Formula	Space group	System	Theory	Remark	Substitution energy [eV]
Li2AuP	P63/mmc	Cd substituting for Li, 1 in 16	PBE	-	2.06
GeC7	P-43m	P at the Ge position, 1 in 8	LDA	doubtful	-0.71
phenacite-type Ge3N4	-	S at the N position (site 1 of 2), 1 in 16	MACE-MPA-0 (machine-learned potential)	-	1.71
chalcopyrite CuGaSe2	-	Pb at the Cu position, under -1.6% of biaxial strain in the (001) plane, 1 in 8	WC	doubtful: it includes the strain energy of another functional's geometry	1.47
modified-fluorite RuO2	-	Cl at the O position, 1 in 16	SevenNet-0 (machine-learned potential)	-	2.55
K6MnO4	P63mc	Fe at the Mn position, 1 in 4	PBEsol	-	0.42
SiC	I-4m2	N at the C position, under +1% of biaxial strain in the (001) plane, 1 in 27	vdW-DF-cx	doubtful: it includes the strain energy of another functional's geometry	-1.10
InGa3Te2Se2	P3m1	Pb substituting for Ga (next to 1 Ga and 3 Te), 1 in 12	LDA	doubtful: it includes the strain energy of another functional's geometry	1.42